Calculated properties

We ran r2SCAN+rVV10 on Hf on the Pb site (6-fold site) in tetragonal O4Pb3 (1 in 12) and found that its energy of substitution is -7.83 eV.
When Si on the N site in H6NC2OCl (P21/m) (1 in 4) is calculated with PBEsol+D3 (remark: doubtful: it includes the strain energy of another functional's geometry), the energy of substitution is 3.84 eV.
We ran N12 on Pb on the Na site in CsKNa2Te2 (C2/m) (1 in 8) and found that its energy of substitution is 1.89 eV.
We ran PBEsol on Al on the Ga site (site 1 of 6) in Ga6InP7 (R3m) (1 in 18) (remark: doubtful: it relaxed to a cell whose proportions differ from the given one's by over 8%) and found that its energy of substitution is -0.35 eV.
When Sb on the As site in AsGa4N2P (Amm2) (1 in 6) is calculated with PET-MAD-S 1.6 (machine-learned potential), the energy of substitution is 1.62 eV.
We ran PBEsol on Lu substituting for Sc (14-fold site) in Sc2Pd (Fd-3m) (1 in 16) and found that its energy of substitution is 0.03 eV.
We ran PBEsol on Li on the Mg site in MgPdPt6 (Fm-3m) (1 in 4) (remark: doubtful) and found that its energy of substitution is 0.64 eV.
We ran r2SCAN+SOC on Ga on the Sn site in P2Rh5SnY (P4/mmm) (1 in 4) and found that its energy of substitution is 0.31 eV.